* tetragonal Ti$_4$CoGe$_3$(1 0 1) [I4/mcm, No. 140], 11.0 Å film: r²SCAN theoretical energy band gap 0.00 eV
* Nb2Tl5S4Br9 [C2/m], Pb substituting for Tl (6-fold site), 1 in 10: HSE substitutional energy 1.53 eV
* tetragonal HfTiPdCu [P4mm, No. 99]: GGA-PBEsol enthalpy of formation -0.39 eV per atom
* orthorhombic calcium orthostannate(1 0 0) [Pbam, No. 55], 8.6 Å film: GGA-PBEsol VBM depth below vacuum 5.63 eV
* B3 magnesium selenide, Si at the Mg position ($\mathrm{Si_{Mg}}$), 3.7% Si: DD-r2SCANH theoretical largest gap near E$_F$ 2.571 eV, theoretical gap between the highest occupied and lowest unoccupied levels 2.571 eV; vs experiment: undoped MgSe (zinc blende, F-43m): band gap 4.05 eV (300 K)
* trigonal Pb$_2$Bi$_2$S$_3$Po$_2$ [P$\bar{3}$m1, No. 164], neutral H interstitial ($\mathrm{H_{i}}$), 36-atom cell: r²SCAN (remark: doubtful: the cell's symmetry or starting geometry may have kept it from a lower structure) total magnetic moment per cell 1 Bohr magnetons, highest spin magnetic moment among all atomic sites 0.604 Bohr magnetons
* Co3CuNi4 [P2/m]: GGA-PBEsol DOS near E$_F$ (about ±0.4 eV) 1.176 states/eV per atom, spin polarization near the Fermi level -66.99 %, highest spin magnetic moment among all atomic sites 1.696 Bohr magnetons, mixing energy relative to Co$_3$Ni$_5$ and Co$_3$Cu$_5$ in the P2/m structure 16.39 meV atom⁻¹
* orthorhombic ZrTi$_3$N$_2$ [Amm2, No. 38]: MS1 DOS near E$_F$ (about ±0.2 eV) 0.461 states/eV per atom
* Ba3Sn8Bi [P3m1], Pb substituting for Sn (next to 6 Sn), 12.5% Pb: LDA DOS near E$_F$ (about ±0.4 eV) 0.500 states/eV per atom
* orthorhombic RbO$_4$Br(1 0 0) [Pnma, No. 62], 9.4 Å film: N12-SX theoretical min. direct gap 5.780 eV
* orthorhombic GeSi$_4$C [Imm2, No. 44], neutral antisite C on the Si sublattice ($\mathrm{C_{Si}}$) (next to 1 Ge and 3 Si), 30-atom cell: GFN1-xTB (tight binding) DOS near E$_F$ (about ±0.4 eV) 0.060 states/eV per atom
* trigonal Au$_3$Ag$_9$Sn$_4$ [P3m1, No. 156], Pd at the Ag position ($\mathrm{Pd_{Ag}}$) (site 4 of 9), 11.1% Pd: BLYP DOS near E$_F$ (about ±0.4 eV) 0.357 states/eV per atom
* hexagonal Zr$_5$Pb$_3$Te [P6$_3$/mcm, No. 193], neutral Pb vacancy ($\mathrm{V_{Pb}}$), 36-atom cell, from the pure elements: PET-OMAD-S (machine-learned potential) defect formation enthalpy ΔH$_f$ 2.74 eV
* Ni$_2$AuZn, (100)-oriented slab, about 8 Å thick (on the ordered crystal's own axes): HSE12s (remark: doubtful: the cells may be in different spin or electronic states, so their differences needn't come from the stated change) DOS near E$_F$ (about ±0.2 eV) 0.461 states/eV per atom
* trigonal Sr$_3$PdSn$_3$Bi$_2$ [P31m, No. 157], neutral antisite Sn on the Bi sublattice ($\mathrm{Sn_{Bi}}$), 27-atom cell: r²SCAN DOS near E$_F$ (about ±0.4 eV) 0.437 states/eV per atom
* tetragonal Ta$_2$VSi$_2$ [P4/mbm, No. 127]: r²SCAN cell length a 6.461 angstrom, lattice parameter c 3.553 angstrom, D$_{calc}$ 10.50 g cm⁻³, mean NN distance 2.475 angstrom, shortest interatomic distance 2.388 angstrom
* rhombohedral Cd$_3$HgZnS$_5$(11$\bar{2}$0) [R3m, No. 160], 6.1 Å film: HSE mean NN distance 2.428 angstrom, distance between the top and bottom atomic planes of the slab 4.493 angstrom, shortest interatomic distance 2.262 angstrom
* Ni3CuS8 [R-3], neutral S vacancy (next to 3 Ni and 1 S), 24-atom cell: GGA-PBEsol DOS near E$_F$ (about ±0.4 eV) 0.598 states/eV per atom
* Bi2Si3O8Br [P1], middle pair: r²SCAN shortest Br–Br distance 3.585 angstrom
* monoclinic hafnium oxide(1 1 0) [C2/m, No. 12], 8.9 Å film: GGA-PBEsol VBM depth below vacuum 7.19 eV
* rhombohedral V$_2$ZnN(11$\bar{2}$0) [R$\bar{3}$m, No. 166], 7.1 Å film: optB88-vdW electron work function 3.60 eV
* TiNbMo14 [Cmmm], neutral Mo vacancy (site 6 of 6), 32-atom cell: r²SCAN average outward movement of the atoms coordinating the defect site -0.024 angstrom, maximum atomic displacement in the host lattice 0.060 angstrom
* tetragonal CaMgP(1 0 0) [I4/mmm, No. 139], 8.2 Å film: GGA-PBEsol E$_{surf}$ 0.98 J/m^2
* tetragonal Y$_2$RuCoSi$_2$ [P$\bar{4}$m2, No. 115], neutral antisite Si on the Co sublattice ($\mathrm{Si_{Co}}$), 24-atom cell: HISS DOS near E$_F$ (about ±0.4 eV) 0.427 states/eV per atom
* cubic Ba$_2$CaRuO$_6$ [Fm$\bar{3}$m, No. 225]: LDA (VWN) (remark: not the ground state) magnetization M 0.15 μB per atom
* tetragonal Hf$_2$Al(1 0 0) [I4/mcm, No. 140], 6.8 Å film: BLYP electron work function 2.72 eV
* gamma′-trinickel aluminide: GGA-PBEsol DOS near E$_F$ (about ±0.4 eV) 0.950 states/eV per atom, spin polarization near the Fermi level -24.61 %, G$_{VRH}$ 95.94 GPa, modulus of elasticity (Hill average) 248.8 GPa, elastic stiffness c11 271.8 GPa, elastic stiffness c12 170.0 GPa; vs experiment: shear modulus 77.8 GPa (L1_2), Young's modulus 200 GPa (L1_2, 298 K), C11 227 GPa (γ'), C12 148 GPa (γ')
* Pd$_2$Te$_2$SeS, Cl at the Se position ($\mathrm{Cl_{Se}}$) in a sheet, 1 in 4: LDA (remark: doubtful: it includes the strain energy of another functional's geometry) substitutional energy -0.34 eV
* tetragonal VMo$_4$GeSi$_2$(1 0 1) [I4/mcm, No. 140], 6.5 Å film: r²SCAN E$_{surf}$ 2.24 J/m^2
* Rb3CoH6 [Fm-3m]: GGA-PBEsol enthalpy of formation -0.25 eV per atom
* monoclinic CsKLi$_2$Cd$_2$O$_4$ [Cm, No. 8]: HSE theoretical energy band gap 2.73 eV
* SrScP, (100) film, about 10 Å thick (on the ordered crystal's own axes), with Y for the outermost Sc: HSE12s+SOC DOS near E$_F$ (about ±0.2 eV) 0.535 states/eV per atom